Calculated properties

magnesium monoxide, complex of a F substitutional on O and a Sc substitutional on Mg, charge +1, spin 1/2, about C2v symmetry, nucleus: Sc with 5 O at 2.12 to 2.20 Å and 1 F at 2.26 Å, part of the defect and with the most spin; DD-PBE0 on HSE06 geometries (remark: transition-metal guests' couplings missed their lab check; the orbital term is left out, and may be large); isotropic ⁴⁵Sc hyperfine coupling a -147 MHz; axial ⁴⁵Sc hyperfine coupling b (A∥ = a + 2b) -42.1 MHz
amorphous In-Ga oxide (In:Ga = 1:2), O atom (bonded to 1 In and 2 Ga; 2.91 Å from the defect) at an O vacancy (charge +2; the missing O was bonded to 2 Ga; nearest metals Ga at 1.9 Å, Ga at 2.7 Å, Ga at 2.8 Å, In at 2.8 Å and Ga at 3.1 Å); HSE06 on r2SCAN geometries (remark: such values missed their lab check; a learned potential made the glass); quadrupole coupling C_Q of ¹⁷O 5.11 MHz
bulk CuCl in F-43m, etch reaction CuCl(s) + N2H4(g) → CuCl(N2H4)(g); ωB97M-V//r2SCAN+rVV10 (remark: only r2SCAN+rVV10 has a lab check's verdict); overall reaction energy per atom removed 0.62 eV
cubic zinc-blende AlN with 12.5% of the cations substituted by Be and 12.5% by Sn, stress-free, one quasi-random Al36Be6Sn6N48 cell; HSE06 on r2SCAN+rVV10 geometries (remark: this method missed its lab check); theoretical band gap (counting any defect levels) 3.75 eV
a-SiO2 with 4.1 OH/nm², reaction O-H* + O-PCl2* → (O)2PCl* + HCl (later ligand exchange; following O-H* + PCl3 → O-PCl2* + HCl; the grafted P is bonded to one O of the surface), 1.45 nm² cell; r2SCAN+rVV10 (remark: this method missed its lab check on barriers; one patch of a glass that a learned potential made); activation barrier 1.25 eV; reverse barrier (from the adsorbed products) 1.23 eV
monoclinic HfO2(001) after amination, with bridge-bonded NH2 at 3.8 nm⁻² and bridge-bonded OH at 3.8 nm⁻², As atom (bonded to 3 H, and to Hf of the surface) of intact adsorbed AsH3, coverage 0.95 per nm²; HSE06 ΔSCF on r2SCAN+rVV10 geometries (remark: not checked against measurements; the surface is metastable, as it has a lower form); core-level As 3d5/2 binding-energy shift (relative to As bonded to 3 H in gaseous AsH3) -1.04 eV
platinum dialuminide in Fm-3m, S_i diffusion, at rest S takes a site of Pt and pushes that atom out, at the highest saddle for diffusion in three dimensions, S next to 1 Pt and 6 Al, host Pt displaced off the lattice sites; r2SCAN (remark: rough, from a coarse k-mesh); relaxation volume 21.1 Å³
clean W(110) surface, Hf atom (bonded to 3 N and C, and to 3 W of the surface) of intact adsorbed HfCp(NMe2)3, coverage 0.88 per nm²; r2SCAN ΔSCF on r2SCAN+rVV10 geometries (remark: not checked against measurements; partly dissociated, with a bond stretched by over 18%; less sure for a transition metal in a compound); core-level Hf 4f7/2 binding-energy shift (relative to Hf bonded to 3 N and 5 C in gaseous HfCp(NMe2)3, after adding the adsorbate-free surface's work function) -0.54 eV; initial-state part of the Hf 4f7/2 shift (relative to Hf bonded to 3 N and 5 C in gaseous HfCp(NMe2)3, after adding the adsorbate-free surface's work function) 1.75 eV; final-state (screening) part of the Hf 4f7/2 shift (relative to Hf bonded to 3 N and 5 C in gaseous HfCp(NMe2)3, after adding the adsorbate-free surface's work function) -2.29 eV
gas-phase adduct of In(OH)2F with H2O preceding protonolysis to In(OH)3 and HF, singlet; PW6B95-D3(BJ)//ωB97X-D3(BJ) (remark: not checked against measurements); enthalpy at 298 K relative to the separated reactants -70.4 kJ/mol
hydrogen-passivated Ge(100)-2×1 surface with a single H on every dimer atom, Mg atom (in C5H5Mg; bonded to 5 C, and to Ge of the surface) of the adsorbed product of the step Ge-H* + MgCp2 → Ge-Mg(C5H5)* + CpH, coverage 0.78 per nm²; HSE06 ΔSCF on r2SCAN+rVV10 geometries (remark: not checked against measurements; the product may have lower forms); core-level Mg 2p3/2 binding-energy shift (relative to Mg bonded to 10 C in gaseous MgCp2) -1.28 eV
CHC* on O-precovered Rh(211), 19.7 O nm⁻², 1.07 nm² cell; r2SCAN+rVV10//rev-vdW-DF2 (remark: the same calculation in rev-vdW-DF2 missed its lab check on clean surfaces; the surface itself rearranges; the energy of spin polarization is rev-vdW-DF2's; the layer rearranges into a higher form than its reference, and a lower one may exist; an adsorbed state may be short-lived; may include a further rebuilding of the surface; the slab's lower magnetic state isn't used); formation energy (against CH4(g) and H2(g)) 3.70 eV; change in adsorption energy from the clean surface (positive if weaker) 2.11 eV
reaction Ru(tmm)(CO)3(g) + AlH(CH3)2(g) → RuAl(s) + 2 CH3CCH(g) + 3 CO(g) + 5/2 H2(g), tmm: trimethylenemethane; ωB97M(2) with measured sublimation enthalpies and rev-vdW-DF2's formation energy of the solid (remark: the same calculation in ωB97M-V missed its lab check); reaction enthalpy at 298 K 3.73 eV
reaction Ir(C2H4)2(acac)(g) → Ir(s) + 13/4 C2H4(g) + 2 CO(g) + 1/2 CH4(g), acac: acetylacetonate; CCSD(T) with measured sublimation enthalpies; reaction enthalpy at 298 K 1.63 eV
otherwise H-passivated Si(001)-(2×1) surface, band of the umbrella of SiH3 bonded to Si (one mode per cell) at the reacting site after the step SiH3CH3(g) → SiH3* + CH3* (at the two atoms of one dimer (bare Si and bare Si)), 2.4 nm² cell; r2SCAN+rVV10 (remark: not checked against measurements; the product may have lower forms); infrared intensity (per cell, field normal to the surface) 110 km/mol
lone Ag adatom on 1.5% biaxially compressed Au(111); PBEsol (remark: not checked against measurements); hopping diffusion barrier in the easiest direction 0.085 eV
LiF(100), ligand transfer F* + CH3COOH → CH3COO* + HF, which hands CH3COO to a top Li atom (originally bonded to 5 F), 1.18 nm² cell; r2SCAN+rVV10 (remark: the ligand ends on another atom); zero-point correction to the reaction energy (from the separated reactants to the separated products) -0.07 eV
gallium monophosphide, complex of an O substitutional on P and H at an interstitial site, charge +2, Cs symmetry; PBEsol at r2SCAN's lattice; bond length O-H (at the defect, 64-site cell, one k-point) 0.989 Å
AlN(10-10) fully covered by NH2 on the top Al sites and H on the top N sites, one per site, reaction N-AlMe(OiPr)* + NH2 → N-Al(NH2)(OiPr)* + Me (ligand's substitution by a radical; following N-H* + AlMe2(OiPr) → N-AlMe(OiPr)* + CH4; the grafted Al is bonded to one N and one NH2 of the surface), 0.93 nm² cell; ωB97M-V//r2SCAN+rVV10 (remark: not checked against measurements); activation barrier (from the adsorbed state) 1.30 eV; transition-state energy (relative to the separated reactants) 0.94 eV; reverse barrier (from the adsorbed products) 2.35 eV
amorphous In-Ga-O with In:Ga = 1:5, O atom (of a hydroxyl; neighbours Ga at 1.88 Å (which has 4 O), Ga at 1.89 Å (5 O); H at 1.043 Å; 1.04 Å from the defect) at interstitial H (charge +1; as a hydroxyl; nearest metals Ga at 2.3 Å, Ga at 2.6 Å, Ga at 2.8 Å, Ga at 2.8 Å and Ga at 2.8 Å); LAK ΔSCF on r2SCAN geometries (remark: a learned potential made the glass; without the cell's charged background, about 0.2 eV higher per unit of positive charge); core-level O 1s binding-energy shift (relative to its element's mean in the defect-free film) 1.56 eV
a Si dangling bond (backed by three C) with N in place of the Si near the interface of nitrided SiO2 on the polar faces of 4H-SiC, 0.7 Å into the 4H-SiC from interface 1, the Si face, (0001), of 4H-SiC against nitrided SiO2; HSE06 (remark: one site in one model); net spin moment (charge state -1) 1 μB; length of the N atom's shortest bond, to C (charge state -1) 1.512 Å; intrinsic atomic orbital (IAO) charge of the N atom (charge state -1) -0.34 e; largest Hirshfeld spin of one atom, on N (charge state -1) 0.53 μB
gallium mononitride, complex of a Cd substitutional on Ga and Li at an interstitial site, charge +1, spin 1/2, about Cs symmetry, nucleus: N with 4 Ga at 1.94 to 1.95 Å, 2.98 Å from the atom with the most spin, mean of 2 alike; DD-PBE0 on HSE06 geometries; isotropic ¹⁴N hyperfine coupling a 2.17 MHz; axial ¹⁴N hyperfine coupling b (A∥ = a + 2b) 3.42 MHz; quadrupole coupling eQVzz/h of ¹⁴N 0.40 MHz; net spin on the atom (in its Voronoi cell) 0.062 electrons
amorphous SiO2/amorphous InGaZnO4 heterostructure, added N atom (bonded to 1 H at 1.02 Å and 3 In at 2.14 to 2.18 Å; 1.2 Å into the amorphous InGaZnO4 from the interface) at an O vacancy with added NH (charge 0; 1.6 Å into the amorphous InGaZnO4 from the interface) in a stack; HSE06 ΔSCF (remark: atoms' shifts narrowly missed their lab check; one small model of the interface); core-level N 1s binding energy (from the valence band maximum of amorphous InGaZnO4, calibrated to one measured line) 395.19 eV
elemental phosphorus in Cmce, black-phosphorus-type structure, axes a < c < b, in shear on (010) along [101], other stresses relaxed; rev-vdW-DF2; true shear stress (at 14% shear strain) 0.75 GPa; true shear stress (at 14.9% shear strain) 0.73 GPa; true shear stress (at 15.8% shear strain) 0.70 GPa; true shear stress (at 17.5% shear strain) 0.60 GPa
RuSi in Pm-3m, Mn on Ru's site, rich limits set by the pure elements or spontaneous vacancies, ignoring other compounds; PBEsol on r2SCAN geometries (remark: not checked against measurements); solution energy (Ru-rich, Mn from bulk Mn) -0.17 eV; solution energy (Si-rich, Mn from bulk Mn) -1.10 eV
polar orthorhombic (Pca21) Hf0.75Zr0.25O2 with Y on 12.5% of the cation sites and compensating vacancies on 3.12% of the O sites, stress-free, one quasi-random Hf21Zr7Y4O62 cell, uniform polarization reversal with oxygen crossing the cation planes, through Pbcm; HSE06 on r2SCAN+rVV10 geometries; theoretical band gap (at the transition state) 4.79 eV
ZrO2:(Ga,V) in the polar Pca2₁ phase, on 3.12% and 3.12% of cation sites respectively, stress-free, one quasi-random Zr30GaVO64 cell; PBEsol (remark: not checked against measurements); lattice constant a 5.271 Å; lattice constant b 5.038 Å; lattice constant c 5.062 Å
4H-carborundum in P63mc, In substitutional on Si, 4H polytype, charge 0, spin 1/2, on the hexagonal site of Si, about C1 symmetry, nucleus: C with 4 Si at 1.88 to 1.89 Å, 6.39 Å from the atom with the most spin; DD-PBE0 on HSE06 geometries; isotropic ¹³C hyperfine coupling a 6.76 MHz; axial ¹³C hyperfine coupling b (A∥ = a + 2b) 8.81 MHz; net spin on the atom (in its Voronoi cell) 0.077 electrons
the gas-phase reaction In(NMe2)(OiPr)2 → In(OiPr)2 + NMe2; a collision-limit estimate on CCSD(T)//PBE0-D3(BJ) (remark: not checked against measurements); log10 of an upper bound on the high-pressure rate constant in s⁻¹ (300 °C) -1.7; log10 of an upper bound on the high-pressure rate constant in s⁻¹ (400 °C) 1.4
C2H5 adsorbed on PF3-precovered Mo(110) with 3.6 PF3 per nm², 1.12 nm² cell; RPBE//rev-vdW-DF2 (remark: the same calculation in rev-vdW-DF2 missed its lab check on clean surfaces); formation energy (against CH4(g) and H2(g)) 1.20 eV; change in adsorption energy from the clean surface (positive if weaker) -0.12 eV
clean (111) surface of bixbyite Y2O3, reaction Y* + CH3SH(g) → Y(SCH3)* + H* (on O) at a top Y atom (originally bonded to 5 O), 1.94 nm² cell; RPBE//r2SCAN+rVV10 (remark: not checked against measurements; a state may be metastable); reaction energy of the ligand's uptake -1.23 eV
second saddle point for aqueous scission of the Si-N bond in Si(NH2)3-NH2 by the F⁻ anion (silicon nitride cluster model), 2 further explicit waters, etchant at 1 mol/L, associative path; at this point: H transfer; B3LYP-D4/C-PCM; Si-N distance (bond to the leaving group) 1.906 Å; magnitude of the imaginary frequency 1011 cm-1
ordered Mg0.5Zn0.5Se in P-4m2, K substitutional on Zn, an ordered alloy; HSE06; distance from the K atom to its nearest neighbour, Se (charge +1) 2.95 Å; displacement of the K atom from the lattice site (charge +1) 1.69 Å; distance from the K atom to its nearest neighbour, Se (charge 0) 2.98 Å; displacement of the K atom from the lattice site (charge 0) 0.44 Å; distance from the K atom to its nearest neighbour, Se (charge -1) 2.93 Å; displacement of the K atom from the lattice site (charge -1) 0.06 Å